Calculated properties

orthorhombic Ba$_{2}$Au$_{2}$Sn [Immm, No. 71] | r²SCAN+D3(BJ) | ΔH$_{f}$ -0.80 eV per atom
trigonal Mg$_{2}$VI$_{6}$ [P$\bar{3}$1m, No. 162] | rVV10 | ΔH$_{f}$ -1.20 eV per atom
monoclinic GaSi$_{3}$Sn$_{4}$Bi$_{4}$ [Cm, No. 8] | HSE06 | ΔH$_{f}$ 0.34 eV per atom
monoclinic Ti$_{2}$V$_{2}$Si$_{3}$ [C2/m, No. 12] | r2SCAN | ΔH$_{f}$ -0.46 eV per atom
triclinic Cd$_{4}$Mg$_{3}$ZnO$_{8}$ [P1, No. 1] | PBEsol | ΔH$_{f}$ -1.66 eV per atom
Mg2Cd4SSe5 [P1] | SevenNet-0 (machine-learned potential) | ΔH$_{f}$ -0.84 eV per atom
orthorhombic MgCu$_{2}$SiTe$_{2}$S$_{2}$ [Pmn2$_{1}$, No. 31] | HSE06 | ΔH$_{f}$ -0.57 eV per atom
orthorhombic Ti$_{5}$Al [Cmmm, No. 65] | vdW-DF2 | ΔH$_{f}$ -0.16 eV per atom
rhombohedral Cu$_{3}$PtCo$_{4}$O$_{8}$ [R$\bar{3}$m, No. 166] | PBEsol | ΔH$_{f}$ -0.93 eV per atom
tetragonal Sr$_{2}$Sb$_{2}$Te [I4/mmm, No. 139] | MS0 (remark: doubtful: it includes the strain energy of another functional's geometry) | ΔH$_{f}$ -1.10 eV per atom
HfTa2SiGe [Pmc21] | PET-MAD-S 1.6 (machine-learned potential) | ΔH$_{f}$ -0.58 eV per atom
hexagonal ScNi$_{2}$Sb [P6$_{3}$/mmc, No. 194] | LDA (remark: doubtful: it includes the strain energy of another functional's geometry) | ΔH$_{f}$ -0.59 eV per atom